{"formula": "LiBiI₄", "sg": "P2/m, No. 10", "xc": "r²SCAN+rVV10", "conduction-band effective mass [m_0]": 0.39}
{"formula": "Y₄Hf₃O₁₂", "sg": "P1̄, No. 2", "xc": "DFT-r2SCAN", "conduction-band effective mass [m_0]": 2.60}
{"formula": "Ba₂CuTeO₆", "sg": "C2/m, No. 12", "xc": "DFT-r2SCAN", "conduction-band effective mass [m_0]": 7.10}
{"formula": "K₃PrTb₂Te₆", "sg": "C2/m, No. 12", "xc": "r²SCAN+rVV10", "conduction-band effective mass [m_0]": 0.48}
{"formula": "RbGaMo2O8", "sg": "P-3m1", "xc": "DFT-r2SCAN", "conduction-band effective mass [m_0]": 4.20}
{"formula": "K₂LiVF₆", "sg": "Fm3̄m, No. 225", "xc": "r²SCAN+U", "conduction-band effective mass [m_0]": 23.00}
{"formula": "LiBiCu2O4", "sg": "P4/nmm", "xc": "DFT-r2SCAN", "conduction-band effective mass [m_0]": 2.10}
{"formula": "K₃Ti₂Br₉", "sg": "P2₁, No. 4", "xc": "r²SCAN+U+rVV10", "conduction-band effective mass [m_0]": 20.00}
{"formula": "KV₂O₄(IO₃)₃", "sg": "Ima2, No. 46", "xc": "DFT-r2SCAN", "conduction-band effective mass [m_0]": 3.80}
{"formula": "Ba₄MgTa₁₀O₃₀", "sg": "Imm2, No. 44", "xc": "DFT-r2SCAN", "conduction-band effective mass [m_0]": 0.63}
{"formula": "Rb₂LaAcSe₄", "sg": "P2/m, No. 10", "xc": "r²SCAN+rVV10", "conduction-band effective mass [m_0]": 0.65}
{"formula": "Na3OsO5", "sg": "P3121", "xc": "DFT-r2SCAN", "conduction-band effective mass [m_0]": 27.00}
{"formula": "MnSn₃Br₆Cl₂", "sg": "C2/m, No. 12", "xc": "r²SCAN+U+rVV10", "conduction-band effective mass [m_0]": 0.52}
{"formula": "Li₄AlCr₃O₈", "sg": "P1̄, No. 2", "xc": "r²SCAN+U", "conduction-band effective mass [m_0]": 6.70}
{"formula": "Sr5(PO4)3F", "sg": "P63/m", "xc": "DFT-r2SCAN", "conduction-band effective mass [m_0]": 0.50}
{"formula": "Cs₂GdYS₄", "sg": "P3̄m1, No. 164", "xc": "r²SCAN+rVV10", "conduction-band effective mass [m_0]": 0.56}
{"formula": "Sb₂S₃ (antimony trisulfide)", "sg": "C2/m, No. 12", "xc": "r²SCAN+rVV10", "conduction-band effective mass [m_0]": 0.32}
{"formula": "Fr₂LiLuCl₆", "sg": "Fm3̄m, No. 225", "xc": "r²SCAN+rVV10", "conduction-band effective mass [m_0]": 1.50}
{"formula": "CoSc₆Br₁₀", "sg": "P1̄, No. 2", "xc": "r²SCAN+rVV10", "conduction-band effective mass [m_0]": 47.00}
{"formula": "LiTl3Pa2Te6", "sg": "C2/m", "xc": "r²SCAN+rVV10", "conduction-band effective mass [m_0]": 7.60}
{"formula": "Tl₃PuS₃", "sg": "P2₁/m, No. 11", "xc": "r²SCAN+rVV10", "conduction-band effective mass [m_0]": 0.35}
{"formula": "RbAgPuCl₅", "sg": "C2/c, No. 15", "xc": "r²SCAN+rVV10", "conduction-band effective mass [m_0]": 22.00}
{"formula": "Cs3Pm2SmTe6", "sg": "C2/m", "xc": "r²SCAN+rVV10", "conduction-band effective mass [m_0]": 0.46}
{"formula": "Li₃As (lithium arsenide)", "sg": "P6₃/mmc, No. 194", "xc": "DFT-r2SCAN", "conduction-band effective mass [m_0]": 0.31}